DFT results

bare TiN(100) slab, H2 adsorbed on a full inhibitor layer of iodoethane (bound by EtI → C2H5* + I*; 1.7 per nm²), A = 1.78 nm², P = 10 Pa by transition-state theory on r2SCAN+rVV10 (remark: this method missed its lab check on layers' densities and losses) => log10 of the equilibrium fractional coverage by the intact molecule, ignoring reactions (250 °C) -7.8
clean W(110), HfCl4 adsorbed on a full inhibitor layer of (tert-butyl)(dimethylamino)dimethylsilane (bound by SiMe2(tBu)(NMe2) → SiC8H20N* + ½ H2; 2.0 per nm²), A = 1.48 nm², P = 10 Pa by transition-state theory on optB88-vdW//r2SCAN+rVV10 (remark: not checked against measurements; it binds more strongly between the inhibitors; rates may be too high at low temperature; with estimated vibrations) => log10 of the equilibrium fractional coverage by the intact molecule, ignoring reactions (250 °C) -7.2
amorphous Al2O3 with 7.2×10¹⁴ OH/cm², Mo(CO)6 adsorbed on a full inhibitor layer of octylphosphonic acid (bound by OctPO3H2 → OctPO3H2*; 4.5 per nm²), A = 1.11 nm², P = 10 Pa by transition-state theory on rev-vdW-DF2//r2SCAN+rVV10 (remark: not checked against measurements; one patch of a glass that a learned potential made; the reference layer relaxed to a lower form; the slab has a lower form; with estimated vibrations) => log10 of the equilibrium fractional coverage by the intact molecule, ignoring reactions (250 °C) -9.2
clean Co(0001), (1,3-cyclohexadiene)(p-cymene)ruthenium adsorbed, A = 1.47 nm², P = 10 Pa by transition-state theory on rev-vdW-DF2//r2SCAN+rVV10 (remark: this method missed its lab check on desorption; a lower, reacted state exists) => log10 of the equilibrium fractional coverage by the intact molecule, ignoring reactions (250 °C) -3.4
H-terminated Si(110) (one H per top-layer Si atom), Si3H8 adsorbed, A = 1.25 nm², P = 10 Pa by transition-state theory on r2SCAN+rVV10 (remark: not checked against measurements) => log10 of the equilibrium fractional coverage by the intact molecule, ignoring reactions (250 °C) -9.8
clean a-HfO2 surface, tetrakis(dimethylamido)hafnium adsorbed on a full inhibitor layer of (dimethylamino)trimethylsilane (bound by SiMe3(NMe2) → SiC3H9* + C2H6N*; 0.8 per nm²), A = 1.19 nm², P = 10 Pa by transition-state theory on rev-vdW-DF2//r2SCAN+rVV10 (remark: not checked against measurements; one patch of a glass that a learned potential made; with estimated vibrations) => log10 of the equilibrium fractional coverage by the intact molecule, ignoring reactions (250 °C) -8.7
Cu2O(100) with 5.6 bridging OH per nm² (a model of copper's native oxide), carrying the product of O-H* + MoO2Br2 → O-MoO2Br* + HBr, H2 adsorbed, 1.43 nm² cell, gas at 10 Pa by transition-state theory on optB88-vdW//r2SCAN+rVV10 (remark: not checked against measurements) => log10 of the equilibrium fractional coverage by the intact molecule, ignoring reactions (250 °C) -6.9
amorphous SiO2 with 4.1×10¹⁴ OH/cm², bis(N,N'-diisopropylacetamidinato)manganese adsorbed on a full inhibitor layer of (dimethylamino)trimethylsilane (bound by SiMe3(NMe2) + H* → SiC3H9* + C2H7N; 2.8 per nm²), less one molecule per cell,, A = 1.45 nm², P = 10 Pa by transition-state theory on rev-vdW-DF2//r2SCAN+rVV10 (remark: not checked against measurements; crowded by its periodic images; one patch of a glass that a learned potential made; the slab has a lower form; with estimated vibrations) => log10 of the equilibrium fractional coverage by the intact molecule, ignoring reactions (250 °C) -9.1
clean Ru(0001), tris(dimethylamino)silane adsorbed on a full inhibitor layer of butanethiol (bound by BuSH → C4H9S* + ½ H2; 5.7 per nm²), less one molecule per cell,, A = 1.57 nm², P = 10 Pa by transition-state theory on optB88-vdW//r2SCAN+rVV10 (remark: not checked against measurements; with estimated vibrations) => log10 of the equilibrium fractional coverage by the intact molecule, ignoring reactions (250 °C) -7.3
m-ZrO2(-111) hydroxylated with 4.5 bridging OH nm⁻², tris(acetylacetonato)ruthenium adsorbed, A = 1.33 nm², P = 10 Pa by transition-state theory on HSE06-D3(BJ)//r2SCAN+rVV10 (remark: not checked against measurements; a lower, reacted state exists) => log10 of the equilibrium fractional coverage by the intact molecule, ignoring reactions (250 °C) -1.7
clean Mo(110), bis(cyclopentadienyl)cobalt adsorbed, A = 1.12 nm², P = 10 Pa by transition-state theory on optB88-vdW//r2SCAN+rVV10 (remark: not checked against measurements; crowded by its periodic images; the adsorbed molecule has a nearly broken bond) => log10 of the equilibrium fractional coverage by the intact molecule, ignoring reactions (250 °C) 0.0
amorphous Si3N4 with 4.3 NH2 and 4.3 NH per nm², bis(cyclopentadienyl)nickel adsorbed, 1.16 nm² cell, gas at 10 Pa by transition-state theory on r2SCAN+rVV10 (remark: not checked against measurements; one patch of a glass that a learned potential made; the slab has a lower form) => log10 of the equilibrium fractional coverage by the intact molecule, ignoring reactions (250 °C) -6.3
hydroxylated w-ZnO(0001) with 5.6 bridging OH nm⁻², bis(ethylcyclopentadienyl)ruthenium adsorbed on a full inhibitor layer of butanethiol (bound by BuSH + OH* → C4H9S* + H2O; 5.5 per nm²), A = 1.44 nm², P = 10 Pa by transition-state theory on rev-vdW-DF2//r2SCAN+rVV10 (remark: not checked against measurements; the polar slab has an unscreened field; with estimated vibrations) => log10 of the equilibrium fractional coverage by the intact molecule, ignoring reactions (250 °C) -11.1
amorphous TiO2 with 4.1×10¹⁴ OH/cm², TiCl4 adsorbed on a full inhibitor layer of (dimethylamino)trimethylsilane (bound by SiMe3(NMe2) + H* → SiC3H9* + C2H7N; 3.4 per nm²), less one molecule per cell,, A = 1.46 nm², P = 10 Pa by transition-state theory on HSE06-D3(BJ)//r2SCAN+rVV10 (remark: not checked against measurements; it binds more strongly between the inhibitors; one patch of a glass that a learned potential made; rates may be too high at low temperature; with estimated vibrations) => log10 of the equilibrium fractional coverage by the intact molecule, ignoring reactions (250 °C) -1.9
native oxide of tungsten, modeled as amorphous WO3 with 4.1 OH per nm², MoCl5 adsorbed on a full inhibitor layer of acetic acid (bound by AcOH + OH* → C2H3O2* + H2O; 3.4 per nm²), A = 1.46 nm², P = 10 Pa by transition-state theory on r2SCAN+rVV10 (remark: not checked against measurements; one patch of a glass that a learned potential made; with estimated vibrations) => log10 of the equilibrium fractional coverage by the intact molecule, ignoring reactions (400 °C) -6.6
La2O3(0001) (hexagonal, hydroxylated, 10.0 OH/nm²), tetrakis(dimethylamido)hafnium adsorbed on a full inhibitor layer of aniline (bound by aniline + OH* → C6H6N* + H2O; 3.3 per nm²), less one molecule per cell,, A = 1.20 nm², P = 10 Pa by transition-state theory on r2SCAN+rVV10 (remark: not checked against measurements; the slab has a lower form; the surface has many forms, and lower ones may exist; with estimated vibrations) => log10 of the equilibrium fractional coverage by the intact molecule, ignoring reactions (250 °C) -7.2
amorphous MoO3 surface bearing 4.1 OH groups per square nanometer, a model of the native oxide on Mo metal, (1-ethyl-1,4-cyclohexadiene)(ethylbenzene)ruthenium adsorbed, A = 1.46 nm², P = 10 Pa by transition-state theory on HSE06-D3(BJ)//r2SCAN+rVV10 (remark: not checked against measurements; one patch of a glass that a learned potential made) => log10 of the equilibrium fractional coverage by the intact molecule, ignoring reactions (250 °C) 0.0
clean Cu(111), tricarbonyl(trimethylenemethane)ruthenium adsorbed on a full inhibitor layer of butyltrihydroxysilane (bound by Si(nBu)(OH)3 → SiC4H11O3* + ½ H2; 5.4 per nm²), less one molecule per cell,, A = 1.48 nm², P = 10 Pa by transition-state theory on r2SCAN+rVV10 (remark: not checked against measurements; the reference layer relaxed to a lower form; with estimated vibrations) => log10 of the equilibrium fractional coverage by the intact molecule, ignoring reactions (250 °C) -10.4
amorphous Si2N2O with 1.7 NH2, 3.4 OH and 3.4 NH per nm², tetrakis(dimethylamido)hafnium adsorbed on a full inhibitor layer of (dimethylamino)trimethylsilane (bound by SiMe3(NMe2) + H* → SiC3H9* + C2H7N; 2.5 per nm²), 1.18 nm² cell, gas at 10 Pa by transition-state theory on ωB97M-V//r2SCAN+rVV10 (remark: not checked against measurements; one patch of a glass that a learned potential made; the slab has a lower form; with estimated vibrations) => log10 of the equilibrium fractional coverage by the intact molecule, ignoring reactions (250 °C) -8.0
amorphous Ta2O5 with 4.7 OH per nm² after the reaction O-H* + MoCp2H2 → O-MoH(C5H5)2* + H2, H2 adsorbed, A = 1.27 nm², P = 10 Pa by transition-state theory on ωB97M-V//r2SCAN+rVV10 (remark: not checked against measurements; one patch of a glass that a learned potential made; the precursor's own reaction is doubtful; the slab has a lower form) => log10 of the equilibrium fractional coverage by the intact molecule, ignoring reactions (250 °C) -7.6
clean Rh(111), HfCl4 adsorbed on a full inhibitor layer of butanethiol (bound by BuSH → C4H9S* + ½ H2; 7.0 per nm²), less one molecule per cell,, A = 0.99 nm², P = 10 Pa by transition-state theory on r2SCAN+rVV10 (remark: not checked against measurements; r2SCAN+rVV10's magnetism here may be an artefact; the reference layer relaxed to a lower form; with estimated vibrations) => log10 of the equilibrium fractional coverage by the intact molecule, ignoring reactions (250 °C) -9.8
clean Ir(111), MoCl5 adsorbed on a full inhibitor layer of (dimethylamino)trimethylsilane (bound by SiMe3(NMe2) → SiC5H14N* + ½ H2; 1.9 per nm²), A = 1.59 nm², P = 10 Pa by transition-state theory on rev-vdW-DF2//r2SCAN+rVV10 (remark: not checked against measurements; it binds more strongly between the inhibitors; the adsorbed precursor is ionized, so this holds only at about one per cell; with estimated vibrations) => log10 of the equilibrium fractional coverage by the intact molecule, ignoring reactions (400 °C) -3.8
4H-SiC(0001) surface with each outermost Si atom capped by a single H, (cyclopentadienyl)tris(dimethylamido)hafnium adsorbed, A = 0.98 nm², P = 10 Pa by transition-state theory on ωB97M-V//r2SCAN+rVV10 (remark: not checked against measurements; on the hexagonally stacked one of this polytype's two terraces) => log10 of the equilibrium fractional coverage by the intact molecule, ignoring reactions (250 °C) -8.1